DFT results

r2SCAN+rVV10 gives HNEtMe adsorbed on a free monolayer of MoS2 (adsorbed without dissociation, 0.72/nm²) a nearest nonbonded approach of adsorbate N to surface S of 3.23 angstrom.